Crystal & Space group & System & Functional & Remark & Result & experiment \\
\hline
monolayer MoSe2 on Ga(010) & - & - & r2SCAN+rVV10 with HSE06 band edges & this method failed a lab check: a barrier's change between two contacts, against spectra & electron barrier height 0.674 eV; hole barrier height 1.13 eV & - \\
cadmium sulfide (10-10) (P6_3mc)/RbLuS2(0001) (R-3m) heterojunction & - & - & r2SCAN+rVV10 with HSE06 band edges & - & valence band step from RbLuS2 to CdS -2.30 eV; conduction band step from RbLuS2 to CdS -3.35 eV & - \\
WO3 (tungstia) & P4/nmm & - & HSE06 & - & calculated minimum direct band gap 1.74 eV & WO3 (P21/c): smallest direct gap 3.5 eV (direct optical gap, photoelectrochemical) \\
strontium sulfide (100) (Fm-3m) deposited on lead sulfide (100) (Fm-3m), coincidence cell 2 & - & - & r2SCAN+rVV10 & - & W_sep 0.439 J m⁻²; minimum distance across the interface d_min 3.01 Å; dipole potential step across the interface -0.579 eV & - \\
AlZnV4 & P4/mmm & - & r²SCAN & - & net magnetization 0.00 Bohr magnetons per atom & - \\
P3221 SiO2(10-10) on Cmc21 Mg2PN3(100) & - & - & r2SCAN+rVV10 with HSE06 band edges & - & valence band step from Mg2PN3 to SiO2 -3.43 eV; conduction band step from Mg2PN3 to SiO2 -0.720 eV & - \\
cobalt(111) (Fm-3m) deposited on boron nitride (0001) (P6_3/mmc) & - & - & r2SCAN+rVV10 & this method failed a lab check: work of separation & W_sep 1.07 J m⁻² & - \\
Nb5Se4(110) (I4/m)/magnesium selenide (100) (Fm-3m) & - & - & r2SCAN+rVV10 with HSE06 band edges & this method failed a lab check: a barrier's change between two metals on one substrate & electron barrier height 0.594 eV; hole barrier height 1.94 eV & - \\
anatase TiO2 & I41/amd & partner: Cu(001) & r2SCAN+rVV10 & - & work of adhesion to Cu(001) (r2SCAN+rVV10) 0.99 J m⁻²; wetting ratio with the copper (001) surface calculated using r2SCAN with the rVV10 van der Waals correction 0.24; Cu(001) interface energy σ_int from r2SCAN+rVV10 1.88 J m⁻² & - \\
silver oxide (100) (Pn-3m)/BaZrN2(001) (P4/nmm) heterojunction & - & - & r2SCAN+rVV10 with HSE06 band edges & - & valence band step from BaZrN2 to Ag2O -0.752 eV; conduction band step from BaZrN2 to Ag2O -1.70 eV & - \\
C49-TiSi2 on BAs(001) & - & - & r2SCAN with HSE06 band edges & this method failed a lab check: a barrier's change between two contacts on one III–V crystal; this method failed a lab check: a barrier's change between two nitrides or other such compounds on Si or Ge & electron barrier height 0.670 eV; hole barrier height 1.09 eV & - \\
GaZn2CuO4 & Pmn2_1 & - & r²SCAN & - & V/N 11.8 Å3/atom & - \\
CuAl(001) (C2/m) deposited on potassium telluride (111) (Fm-3m) & - & - & r2SCAN+rVV10 & this method failed a lab check: work of separation & W_sep 0.621 J m⁻² & - \\
YCo5(0001) (P6/mmm) deposited on copper dialuminide (110) (I4/mcm) & - & - & r2SCAN+rVV10 & - & W_sep 4.71 J m⁻²; minimum distance across the interface d_min 2.37 Å; contact potential difference Φ(YCo5) − Φ(CuAl2) 0.0713 eV & - \\
silver subfluoride (10-10) (P-3m1)/tin dioxide (101) (P4_2/mnm), coincidence cell 3 & - & - & r2SCAN+rVV10 with HSE06 band edges & this method failed a lab check: a barrier's change between two metals on one substrate & electron barrier height 0.0745 eV; hole barrier height 2.78 eV & - \\
Pm-3m RuAl(100) on Cmc21 Ag2GeS3(110) & - & - & r2SCAN+rVV10 & - & minimum distance across the interface d_min 2.27 Å; dipole potential step across the interface -0.905 eV & - \\
titanium nitride (110)/molybdenum ditelluride monolayer junction & - & - & r2SCAN+rVV10 & - & unrelaxed work of adhesion 1.15 J m⁻²; height of the monolayer above the substrate surface 2.63 Å; contact work function 3.07 eV; vacuum level shift on adding the 2D layer 0.958 eV & - \\
gallium(II) sulfide (0001) (P6_3/mmc) deposited on platinum(II) sulfide (110) (P4_2/mmc), coincidence cell 3 & - & - & r2SCAN+rVV10 & - & W_sep 0.320 J m⁻²; minimum distance across the interface d_min 2.47 Å; dipole potential step across the interface -0.678 eV & - \\
Sc3N2 & R-3m & - & rev-vdW-DF2 & - & V/N 14.1 Å3/atom & - \\
ZnWTa2 & Fm-3m & - & r²SCAN & - & formation energy from the elements 0.06 eV/atom & - \\
In0.5Ga0.5As/In0.375Al0.625As on In0.375Al0.625As(001) & - & - & HSE06 with spin–orbit coupling & - & conduction band step from In0.5Ga0.5As to In0.375Al0.625As 0.668 eV; valence band step from In0.375Al0.625As to In0.5Ga0.5As 0.355 eV; calculated energy gap of In0.5Ga0.5As 0.703 eV; calculated energy gap of In0.375Al0.625As 1.73 eV & - \\
tungsten diselenide (0001) (P6_3/mmc)/gold(I) iodide (001) (P4_2/ncm) heterojunction & - & - & r2SCAN+rVV10 with HSE06 band edges & - & valence band step from AuI to WSe2 0.147 eV; conduction band step from AuI to WSe2 -0.540 eV & - \\
BiTeCl on MgAl2S4 & - & - & r2SCAN+rVV10 & - & binding energy per unit area 10.2 meV/Å²; vdW gap width 3.36 Å; interlayer dipole step 0.0117 eV & - \\
chromium monoboride (010) (Cmcm) deposited on ruthenium aluminide (100) (Pm-3m), coincidence cell 2 & - & - & r2SCAN+rVV10 & - & W_sep 7.60 J m⁻²; minimum distance across the interface d_min 2.23 Å; contact potential difference Φ(CrB) − Φ(RuAl) -0.190 eV & - \\
Cmce CoGe2(110) on I-42d CuAlSe2(101) & - & - & r2SCAN+rVV10 & - & minimum distance across the interface d_min 2.22 Å; dipole potential step across the interface -0.133 eV & - \\
SiSn (Sn content 6.25%)–silicon heterointerface on a (001) Si0.71875Ge0.28125 substrate & - & - & HSE06 with spin–orbit coupling & - & conduction band step from Si0.9375Sn0.0625 to Si -0.139 eV; valence band step from Si to Si0.9375Sn0.0625 0.115 eV; calculated energy gap of Si0.9375Sn0.0625 0.963 eV; calculated energy gap of Si 0.940 eV & - \\
zirconium germanate (001) (I4_1/a)/Zr3GeO8(001) (I-42m) heterojunction & - & - & r2SCAN+rVV10 with HSE06 band edges & - & valence band step from Zr3GeO8 to ZrGeO4 -0.0953 eV; conduction band step from Zr3GeO8 to ZrGeO4 0.0116 eV & - \\
barium fluoride (111) (Fm-3m)/bismuth oxyselenide (103) (I4/mmm) heterojunction & - & - & r2SCAN+rVV10 with HSE06 band edges & - & valence band step from Bi2O2Se to BaF2 -4.14 eV; conduction band step from Bi2O2Se to BaF2 3.74 eV & - \\
yttrium borate (100) (Cmcm) deposited on zirconia(110) (Fm-3m) & - & - & r2SCAN+rVV10 & - & W_sep 1.73 J m⁻²; minimum distance across the interface d_min 2.23 Å; dipole potential step across the interface -0.425 eV & - \\
Fd-3m Si(100) on C2221 Y3TaO7(010), fit 2 & - & - & r2SCAN+rVV10 with HSE06 band edges & - & valence band step from Y3TaO7 to Si 3.16 eV; conduction band step from Y3TaO7 to Si -0.788 eV & - \\
thallium(III) fluoride (101) (Pnma)/silicon(111) (Fd-3m) heterojunction & - & - & r2SCAN+rVV10 with HSE06 band edges & - & valence band step from Si to TlF3 -3.61 eV; conduction band step from Si to TlF3 -1.49 eV & - \\
ruthenium aluminide (100) (Pm-3m)/sodium chloride (100) (Fm-3m) & - & - & r2SCAN+rVV10 with HSE06 band edges & this method failed a lab check: a barrier's change between two metals on one substrate & electron barrier height 1.71 eV; hole barrier height 4.97 eV & - \\